compound & case & theory & remark & result \\
\hline
reduced-density amorphous InGaZnO$_4$ (ρ = 5.53 g cm⁻³) & O atom (bonded to 1 Ga and 2 Zn; to 1 Ga and 3 Zn without the defect; 1.83 Å from the defect) at interstitial H (charge +1; as a hydroxyl; nearest metals Ga at 2.3 Å, Zn at 2.4 Å, Zn at 2.5 Å, Zn at 2.5 Å and Ga at 2.9 Å) & r²SCAN & not checked against measurements; a learned potential made the glass; without the cell's charged background, about 0.2 eV higher per unit of positive charge; with the core hole its sign may differ & initial-state O 1s binding energy relative to the average for oxygen in the defect-free film -0.27 eV; initial-state contribution to the O 1s binding energy shift, referenced to the same atom with no defect present -0.63 eV \\
non-crystalline In-Zn oxide of metal composition In:Zn = 2:1 & O atom (neighbours In at 2.07 Å (which has 5 O), In at 2.10 Å (5 O), In at 2.13 Å (5 O); 2.63 Å from the defect) at an O vacancy (charge 0; the missing O was bonded to 3 In and 1 Zn; nearest metals In at 1.6 Å, In at 2.1 Å, In at 2.4 Å, Zn at 2.7 Å and In at 3.7 Å) & r²SCAN & not checked against measurements; a learned potential made the glass; it may ionize in a larger cell; with the core hole its sign may differ & initial-state O 1s binding energy relative to the average for oxygen in the defect-free film 0.03 eV; initial-state contribution to the O 1s binding energy shift, referenced to the same atom with no defect present 0.33 eV \\
non-crystalline Ga-Zn oxide of metal composition Ga:Zn = 1:1 & O atom (of a hydroxyl; neighbours Ga at 1.83 Å (which has 4 O), Ga at 1.92 Å (5 O); H at 1.013 Å; 1.01 Å from the defect) at interstitial H (charge +1; as a hydroxyl; nearest metals Zn at 2.5 Å, Ga at 2.5 Å, Ga at 2.5 Å, Ga at 2.6 Å and Zn at 2.8 Å) & r²SCAN & not checked against measurements; a learned potential made the glass; includes a lasting rearrangement of the glass; without the cell's charged background, about 0.2 eV higher per unit of positive charge; with the core hole its sign may differ & initial-state O 1s binding energy relative to the average for oxygen in the defect-free film 0.62 eV; initial-state contribution to the O 1s binding energy shift, referenced to the same atom with no defect present 0.48 eV \\
non-crystalline Ga-Zn oxide of metal composition Ga:Zn = 1:2 & O atom (bonded to 1 Ga and 2 Zn; 2.90 Å from the defect) at interstitial H (charge -1; as H on metal; nearest metals Ga at 1.6 Å, Zn at 2.9 Å, Zn at 3.1 Å, Ga at 3.2 Å and Zn at 3.4 Å) & r²SCAN & not checked against measurements; a learned potential made the glass; usually not the lowest form at this charge; without the cell's charged background, about 0.2 eV higher per unit of positive charge; with the core hole its sign may differ & initial-state O 1s binding energy relative to the average for oxygen in the defect-free film -0.74 eV; initial-state contribution to the O 1s binding energy shift, referenced to the same atom with no defect present -0.36 eV \\
amorphous In-Ga-Zn oxide (In:Ga:Zn = 2:3:1) & O atom (bonded to 2 In, 1 Ga and 1 Zn; 3.77 Å from the defect) at interstitial H (charge -1; as H on metal; nearest metals Ga at 1.7 Å, In at 2.2 Å, Ga at 2.8 Å, Zn at 2.9 Å and In at 3.0 Å) & r²SCAN & not checked against measurements; a learned potential made the glass; usually not the lowest form at this charge; includes a lasting rearrangement of the glass; without the cell's charged background, about 0.2 eV higher per unit of positive charge; with the core hole its sign may differ & initial-state O 1s binding energy relative to the average for oxygen in the defect-free film -0.30 eV; initial-state contribution to the O 1s binding energy shift, referenced to the same atom with no defect present 0.09 eV \\
amorphous 1:2:1 indium-gallium-zinc oxide & O atom (bonded to 2 Ga and 1 Zn; 3.09 Å from the defect) at an O vacancy (charge +2; the missing O was bonded to 1 In and 2 Zn; nearest metals Zn at 2.0 Å, In at 2.0 Å, Zn at 2.1 Å, Ga at 3.5 Å and In at 3.7 Å) & r²SCAN & not checked against measurements; a learned potential made the glass; includes a lasting rearrangement of the glass; without the cell's charged background, about 0.2 eV higher per unit of positive charge; with the core hole its sign may differ & initial-state O 1s binding energy relative to the average for oxygen in the defect-free film 1.12 eV; initial-state contribution to the O 1s binding energy shift, referenced to the same atom with no defect present 0.40 eV \\
non-crystalline In-Ga oxide of metal composition In:Ga = 1:5 & O atom (bonded to 3 Ga; 3.81 Å from the defect) at an O vacancy (charge +2; the missing O was bonded to 2 In and 2 Ga; nearest metals Ga at 1.7 Å, Ga at 2.2 Å, In at 2.5 Å, In at 2.9 Å and Ga at 3.1 Å) & r²SCAN & not checked against measurements; a learned potential made the glass; includes a lasting rearrangement of the glass; without the cell's charged background, about 0.2 eV higher per unit of positive charge; with the core hole its sign may differ & initial-state O 1s binding energy relative to the average for oxygen in the defect-free film 0.26 eV; initial-state contribution to the O 1s binding energy shift, referenced to the same atom with no defect present 0.45 eV \\
amorphous 3:2:1 indium-gallium-zinc oxide & O atom (bonded to 3 Ga; 2.99 Å from the defect) at an O vacancy holding one H (charge -1; as H on metal; the missing O was bonded to 2 In and 1 Ga; nearest metals Ga at 1.7 Å, In at 1.8 Å, In at 2.2 Å, Ga at 3.1 Å and Ga at 3.4 Å) & r²SCAN & not checked against measurements; a learned potential made the glass; it may ionize in a larger cell; metals trap two of the electrons, and in HSE06 such forms are almost never as stable as charge +1; without the cell's charged background, about 0.2 eV higher per unit of positive charge; with the core hole its sign may differ & initial-state O 1s binding energy relative to the average for oxygen in the defect-free film 0.07 eV; initial-state contribution to the O 1s binding energy shift, referenced to the same atom with no defect present -0.26 eV \\
amorphous 1:4:1 indium-gallium-zinc oxide & O atom (bonded to 2 Ga and 1 Zn; 3.95 Å from the defect) at an O vacancy holding one H (charge -1; as H on metal; the missing O was bonded to 3 Ga and 1 Zn; nearest metals Ga at 1.5 Å, Ga at 1.8 Å, Zn at 2.2 Å, Ga at 2.4 Å and Zn at 3.4 Å) & r²SCAN & not checked against measurements; a learned potential made the glass; it may ionize in a larger cell; metals trap two of the electrons, and in HSE06 such forms are almost never as stable as charge +1; without the cell's charged background, about 0.2 eV higher per unit of positive charge; with the core hole its sign may differ & initial-state O 1s binding energy relative to the average for oxygen in the defect-free film -0.27 eV; initial-state contribution to the O 1s binding energy shift, referenced to the same atom with no defect present -0.05 eV \\
non-crystalline Ga-Zn oxide of metal composition Ga:Zn = 5:1 & O atom (bonded to 2 Ga and 1 Zn; to 2 Ga and 2 Zn without the defect; 2.49 Å from the defect) at an O vacancy holding one H (charge +1; as H on metal; the missing O was bonded to 3 Ga; nearest metals Ga at 1.6 Å, Ga at 2.0 Å, Ga at 3.0 Å, Ga at 3.1 Å and Zn at 3.3 Å) & r²SCAN & not checked against measurements; a learned potential made the glass; includes a lasting rearrangement of the glass; without the cell's charged background, about 0.2 eV higher per unit of positive charge; with the core hole its sign may differ & initial-state O 1s binding energy relative to the average for oxygen in the defect-free film -0.47 eV; initial-state contribution to the O 1s binding energy shift, referenced to the same atom with no defect present -0.40 eV \\
non-crystalline Ga-Zn oxide of metal composition Ga:Zn = 2:1 & O atom (bonded to 1 Ga and 2 Zn; 2.01 Å from the defect) at interstitial H (charge -1; as a hydroxyl; nearest metals Ga at 2.5 Å, Zn at 2.6 Å, Ga at 2.7 Å, Zn at 2.7 Å and Zn at 2.9 Å) & r²SCAN & not checked against measurements; a learned potential made the glass; metals trap two of the electrons; includes a lasting rearrangement of the glass; without the cell's charged background, about 0.2 eV higher per unit of positive charge; with the core hole its sign may differ & initial-state O 1s binding energy relative to the average for oxygen in the defect-free film -0.45 eV; initial-state contribution to the O 1s binding energy shift, referenced to the same atom with no defect present -0.03 eV \\
non-crystalline In-Zn oxide of metal composition In:Zn = 1:3 & O atom (neighbours Zn at 1.87 Å (which has 3 O), Zn at 2.02 Å (4 O), Zn at 2.08 Å (4 O), In at 2.26 Å (5 O); 1.49 Å from the defect) at an O vacancy (charge +2; the missing O was bonded to 1 In and 3 Zn; nearest metals Zn at 2.1 Å, Zn at 2.1 Å, In at 2.5 Å, Zn at 2.8 Å and In at 3.3 Å) & r²SCAN & not checked against measurements; a learned potential made the glass; without the cell's charged background, about 0.2 eV higher per unit of positive charge; with the core hole its sign may differ & initial-state O 1s binding energy relative to the average for oxygen in the defect-free film 1.10 eV; initial-state contribution to the O 1s binding energy shift, referenced to the same atom with no defect present 0.91 eV \\
amorphous 4:1:1 indium-gallium-zinc oxide & O atom (neighbours In at 2.04 Å (which has 6 O), In at 2.07 Å (5 O), In at 2.18 Å (6 O)), quenched structure 6, no defects & r²SCAN & not checked against measurements; a learned potential made the glass & initial-state O 1s binding energy relative to the average for oxygen in the defect-free film -0.25 eV \\
non-crystalline Ga-Zn oxide of metal composition Ga:Zn = 1:5 & O atom (bonded to 4 Zn; 3.11 Å from the defect) at an O vacancy holding one H (charge +1; as H on metal; the missing O was bonded to 1 Ga and 2 Zn; nearest metals Zn at 1.7 Å, Zn at 1.9 Å, Ga at 2.4 Å, Zn at 2.8 Å and Zn at 2.8 Å) & r²SCAN & not checked against measurements; a learned potential made the glass; without the cell's charged background, about 0.2 eV higher per unit of positive charge; with the core hole its sign may differ & initial-state O 1s binding energy relative to the average for oxygen in the defect-free film 0.08 eV; initial-state contribution to the O 1s binding energy shift, referenced to the same atom with no defect present 0.15 eV \\
Ga$_2$O$_3$ in the amorphous phase & O atom (bonded to 3 Ga; 3.87 Å from the defect) at interstitial H (charge -1; as H on metal; nearest metals Ga at 1.6 Å, Ga at 2.0 Å, Ga at 2.7 Å, Ga at 2.9 Å and Ga at 2.9 Å) & r²SCAN & not checked against measurements; a learned potential made the glass; usually not the lowest form at this charge; without the cell's charged background, about 0.2 eV higher per unit of positive charge; with the core hole its sign may differ & initial-state O 1s binding energy relative to the average for oxygen in the defect-free film -0.47 eV; initial-state contribution to the O 1s binding energy shift, referenced to the same atom with no defect present -0.04 eV \\
amorphous In-Ga-Zn oxide (In:Ga:Zn = 2:1:3) & O atom (bonded to 2 In, 1 Ga and 1 Zn; 3.27 Å from the defect) at interstitial H (charge -1; as a hydroxyl; nearest metals In at 2.5 Å, In at 2.5 Å, Zn at 2.9 Å, In at 2.9 Å and Zn at 3.0 Å) & r²SCAN & not checked against measurements; a learned potential made the glass; metals trap two of the electrons, and in HSE06 such forms are almost never as stable as charge +1; includes a lasting rearrangement of the glass; without the cell's charged background, about 0.2 eV higher per unit of positive charge; with the core hole its sign may differ & initial-state O 1s binding energy relative to the average for oxygen in the defect-free film 0.04 eV; initial-state contribution to the O 1s binding energy shift, referenced to the same atom with no defect present 0.05 eV \\
amorphous In-Ga-Zn oxide (In:Ga:Zn = 3:1:1) & O atom (bonded to 3 In; 2.90 Å from the defect) (the higher in shift of 2 such) at interstitial H (charge -1; as H on metal; nearest metals In at 1.8 Å, In at 2.2 Å, In at 2.8 Å, Ga at 3.6 Å and In at 3.6 Å) & r²SCAN & not checked against measurements; a learned potential made the glass; the structure isn't a minimum in HSE06; usually not the lowest form at this charge; includes a lasting rearrangement of the glass; without the cell's charged background, about 0.2 eV higher per unit of positive charge; with the core hole its sign may differ & initial-state O 1s binding energy relative to the average for oxygen in the defect-free film -0.17 eV; initial-state contribution to the O 1s binding energy shift, referenced to the same atom with no defect present 0.04 eV \\
non-crystalline In-Ga oxide of metal composition In:Ga = 1:2 & O atom (bonded to 1 In and 2 Ga; 3.09 Å from the defect) at an O vacancy (charge +2; the missing O was bonded to 2 In and 1 Ga; nearest metals In at 1.6 Å, Ga at 2.6 Å, In at 2.6 Å, Ga at 3.1 Å and Ga at 3.6 Å) & r²SCAN & not checked against measurements; a learned potential made the glass; includes a lasting rearrangement of the glass; without the cell's charged background, about 0.2 eV higher per unit of positive charge; with the core hole its sign may differ & initial-state O 1s binding energy relative to the average for oxygen in the defect-free film 0.19 eV; initial-state contribution to the O 1s binding energy shift, referenced to the same atom with no defect present 0.49 eV \\
amorphous 2:1:1 indium-gallium-zinc oxide & O atom (bonded to 3 In and 1 Zn; 2.43 Å from the defect) at an O vacancy holding one H (charge -1; as H on metal; the missing O was bonded to 1 In, 1 Ga and 1 Zn; nearest metals Ga at 1.5 Å, In at 1.8 Å, Zn at 2.1 Å, In at 3.6 Å and In at 3.6 Å) & r²SCAN & not checked against measurements; a learned potential made the glass; it may ionize in a larger cell; metals trap two of the electrons, and in HSE06 such forms are almost never as stable as charge +1; without the cell's charged background, about 0.2 eV higher per unit of positive charge; with the core hole its sign may differ & initial-state O 1s binding energy relative to the average for oxygen in the defect-free film 0.10 eV; initial-state contribution to the O 1s binding energy shift, referenced to the same atom with no defect present -0.41 eV \\
amorphous 10:1:1 indium-gallium-zinc oxide & O atom (bonded to 2 In and 1 Zn; 3.14 Å from the defect) at an O vacancy holding two H (charge 0; as two H on metals; the missing O was bonded to 3 In and 1 Ga; nearest metals Ga at 1.8 Å, In at 2.3 Å, In at 2.4 Å, In at 2.5 Å and In at 3.6 Å) & r²SCAN & not checked against measurements; a learned potential made the glass; includes a lasting rearrangement of the glass; with the core hole its sign may differ & initial-state O 1s binding energy relative to the average for oxygen in the defect-free film -0.39 eV; initial-state contribution to the O 1s binding energy shift, referenced to the same atom with no defect present -0.26 eV \\
amorphous 1:3:6 indium-gallium-zinc oxide & O atom (bonded to 1 Ga and 3 Zn; 3.66 Å from the defect) at an O vacancy (charge 0; the missing O was bonded to 1 In, 1 Ga and 2 Zn; nearest metals In at 1.6 Å, Ga at 1.9 Å, Zn at 2.1 Å, Zn at 2.1 Å and Zn at 3.5 Å) & r²SCAN & not checked against measurements; a learned potential made the glass; with the core hole its sign may differ & initial-state O 1s binding energy relative to the average for oxygen in the defect-free film -0.45 eV; initial-state contribution to the O 1s binding energy shift, referenced to the same atom with no defect present 0.06 eV \\
amorphous 5:1:6 indium-gallium-zinc oxide & O atom (bonded to 2 In and 1 Zn; to 3 In and 1 Zn without the defect; 2.53 Å from the defect) at an O vacancy holding one H (charge -1; as H on metal; the missing O was bonded to 3 In and 1 Zn; nearest metals Zn at 1.7 Å, In at 1.9 Å, In at 2.7 Å, Zn at 3.1 Å and In at 3.2 Å) & r²SCAN & not checked against measurements; a learned potential made the glass; metals trap two of the electrons, and in HSE06 such forms are almost never as stable as charge +1; without the cell's charged background, about 0.2 eV higher per unit of positive charge; with the core hole its sign may differ & initial-state O 1s binding energy relative to the average for oxygen in the defect-free film 0.19 eV; initial-state contribution to the O 1s binding energy shift, referenced to the same atom with no defect present 0.16 eV \\
non-crystalline In-Zn oxide of metal composition In:Zn = 5:1 & O atom (bonded to 3 In and 1 Zn; 2.92 Å from the defect) at an O vacancy with one H 2.8 Å away (charge -1; as H on metal; the missing O was bonded to 2 In and 1 Zn; the metals nearest to the vacant site are In at 1.8 Å, Zn at 1.9 Å, In at 2.5 Å, Zn at 2.7 Å and In at 3.6 Å) & r²SCAN & not checked against measurements; a learned potential made the glass; it may ionize in a larger cell; metals trap two of the electrons, and in HSE06 such forms are almost never as stable as charge +1; without the cell's charged background, about 0.2 eV higher per unit of positive charge; with the core hole its sign may differ & initial-state O 1s binding energy relative to the average for oxygen in the defect-free film 0.32 eV; initial-state contribution to the O 1s binding energy shift, referenced to the same atom with no defect present -0.28 eV \\
amorphous 3:1:2 indium-gallium-zinc oxide & O atom (bonded to 1 In, 1 Ga and 2 Zn; 3.67 Å from the defect) at interstitial H (charge -1; as a hydroxyl; nearest metals Zn at 2.4 Å, Zn at 2.5 Å, Ga at 2.9 Å, Ga at 3.2 Å and In at 3.3 Å) & r²SCAN & not checked against measurements; a learned potential made the glass; it may ionize in a larger cell; metals trap two of the electrons, and in HSE06 such forms are almost never as stable as charge +1; includes a lasting rearrangement of the glass; without the cell's charged background, about 0.2 eV higher per unit of positive charge; with the core hole its sign may differ & initial-state O 1s binding energy relative to the average for oxygen in the defect-free film 0.38 eV; initial-state contribution to the O 1s binding energy shift, referenced to the same atom with no defect present -0.21 eV \\